First-principles data

Hf2ZrV (space group Imm2) was studied in GGA-PBE, where its d_max from Hf to its first coordination shell equals 3.491 Å.
Within GGA-PBE, HfTi3O8 (space group Cmmm) (+4.5% biaxial strain in the (010) plane) is found to have a d_max from Hf to its first coordination shell of 2.142 Å and an out-of-plane strain normal to (010) of -1.381 %.
Within GGA-PBE, ZrHfCu2 (space group Pmma) (at 16 GPa) is found to have a d_max from Hf to its first coordination shell of 3.175 Å and a dilatation ΔV/V of -10.12 %.
HfPtS2Se2 (space group Pm, #6) (uniaxial [010] strain of -2%) was studied in PBE+D3(BJ), where its d_max from Hf to its first coordination shell equals 2.708 Å.
GeHfO4 (space group Cmmm, #65) (uniaxial [001] strain of -1.6%) was studied in GGA-PBE, where its d_max from Hf to its first coordination shell equals 2.127 Å and its ⟨ε_⊥⟩ equals 0.498 %.
HfTiSi4 (space group Amm2, #38) ((010) plane strained biaxially by -1.2%) was studied in GGA-PBE, where its d_max from Hf to its first coordination shell equals 2.995 Å and its out-of-plane strain normal to (010) equals 0.853 %.
HfZr2TiO8 (space group C222, #21) (uniaxial [100] strain of -1%) was studied in r²SCAN, where its d_max from Hf to its first coordination shell equals 2.079 Å and its ⟨ε_⊥⟩ equals 0.417 %.
Within GGA-PBEsol, HfZrTi2O8 (space group Pmm2, #25) (7.5 GPa) is found to have a d_max from Hf to its first coordination shell of 2.008 Å and a dilatation ΔV/V of -3.704 %.
Hf4Ti4Si5 (space group Cmmm, #65) ((001) plane strained biaxially by +1.5%) was studied in GGA-PBE, where its d_max from Hf to its first coordination shell equals 3.188 Å and its out-of-plane strain normal to (001) equals -1.452 %.
HfNbTi2O8 (space group Pmmm) (at 4 GPa) was studied in r²SCAN, where its d_max from Hf to its first coordination shell equals 2.060 Å and its dilatation ΔV/V equals -1.627 %.
Within GGA-PBE, HfZrTi2Si4 (space group Pm) (+0.5% biaxial strain in the (001) plane) is found to have a d_max from Hf to its first coordination shell of 2.841 Å and an out-of-plane strain normal to (001) of -0.422 %.
Hf3TiSi8 (space group C222, #21) was studied in GGA-PBE, where its d_max from Hf to its first coordination shell equals 3.315 Å.